Simulation summary

CaLaNi4Ge2 (No. 187), (11-20) facet, 10.2 Å thin film / HSEsol / computed bandgap energy 0.00 eV
Heusler Ni2CuSb, (110) facet, 8.3 Å thin film / r2SCAN meta-GGA / average nearest-neighbor distance 2.477 Å / film thickness measured between the outermost atomic centers 7.067 Å / separation of the closest pair of atoms 2.458 Å
Pt4Au, (101) thin film, ≈10-Å-thick layer, film plane {531} in the underlying cubic frame, outermost Pt exchanged for Ni / r2SCAN meta-GGA / density of states within about 0.2 eV of the Fermi energy 1.059 states/eV per atom / spin polarization P close to the Fermi level -24.66 % / maximum site-projected spin moment 1.088 Bohr magnetons
uranium diarsenide (UAs2) (No. 129) / PBEsol+SOC / density of states within about 0.2 eV of the Fermi energy 1.761 states/eV per atom / maximum site-projected spin moment 0.995 Bohr magnetons / largest single-atom μ_orb (magnitude) 1.480 Bohr magnetons; vs lab value: ordered moment = 1.61 μB (for U, neutron diffraction)
Ba2Nb5O9 (No. 123), Ca_Ba center, 1/4 substitution / PBEsol+DMFT / long-time d-shell moment in the paramagnet (maximum over sites) 0.119 Bohr magnetons / largest instantaneous d-electron local moment 1.552 Bohr magnetons
indium disilicate (In2Si2O7) (No. 227), Ge_O center (4-fold site), 1/28 substitution / r2SCAN meta-GGA / substitutional energy 9.39 eV
Pt2SSe (No. 115), O_S center, 1/8 substitution / HSE06 hybrid DFT / substitutional energy 1.22 eV
K2NaCrH6 (No. 225), (110) facet, 8.5 Å thin film / r2SCAN meta-GGA / surface energy 0.52 J/m2
CaNi2P4 (No. 70) / optPBE-vdW / density of states within about 0.4 eV of the Fermi energy 0.391 states/eV per atom
YPdSn (No. 157) / GGA-PBEsol / density of states within about 0.4 eV of the Fermi energy 0.397 states/eV per atom
MgCd2S3 (No. 71) / r2SCAN meta-GGA / V/N 19.5 Å3/atom
Ba4Ag2N (No. 11), (010) facet, 7.7 Å thin film / PET-OMAD-S (machine-learned potential) (remark: doubtful: the cells may differ in a second way, such as a distortion that only some of them made, so their differences needn't come from the stated change) / surface energy 0.10 J/m2
TiGa6 (No. 194), neutral Ga_Ti center, 28-atom host supercell / HISS / density of states within about 0.4 eV of the Fermi energy 0.279 states/eV per atom
Hf5Te4 (No. 87), (101) facet, 14.1 Å thin film / HSEsol / computed bandgap energy 0.00 eV
Ta2Se (No. 129), N_Se center, 1/8 substitution / r2SCAN+rVV10 / a-axis lattice constant 3.330 Å / unit cell dimension c 10.05 Å / mean distance between the dopant and its 5 nearest neighbours 2.199 Å / relative change in volume per atom -1.567 %
BaSn3 (No. 139) / r2SCAN meta-GGA / bulk elastic modulus 38 GPa